Crystal; Case; Theory; Remark; Result
Pca2_1 ZrO2 (001) slab in vacuum (6 cation layers); polar axis c, with 2 × (O added as a peroxide) on each face per 27 Å² cell, faces named by its polarization as cut; LDA on r2SCAN+rVV10 geometries; "not checked against measurements; the film left that phase as it relaxed, and what it became depends on the search; rough, as the bare film leaves this phase"; ΔE_rxn for bare film + O2 → surface peroxide, per O added (negative if exothermic) -0.328 eV
a free-standing (011) film of 8 cation layers cut from polar orthorhombic (Pca21) HfO2; polar axis c, with 1 H2O taken up on each face and 1 × (H⁺ taken off on the positive face and H⁺ added on the negative face) per 37 Å² cell; r2SCAN+rVV10; "not checked against measurements; rough, as the bare film leaves this phase"; reaction energy ΔE_rxn for H2O uptake (per cell, bare-film reference, negative if downhill) -3.262 eV